Simulation summary

formula  symmetry  system  functional  atomic volume [A^3/atom]
monoclinic Ge<sub>3</sub>Si<sub>2</sub>Sn  Cm  +2% biaxial strain parallel to (001)  rVV10  25.8
orthorhombic Al<sub>2</sub>AsGaIn<sub>2</sub>N<sub>4</sub>  Imm2  -  BEEF-vdW  14.8
CaIn2Se4  I422  -  PET-OMAD-S (machine-learned potential)  26.7
trigonal CsLuO<sub>8</sub>S<sub>2</sub>  P-3m1  -  r2SCAN+D3(BJ)-ATM  17.8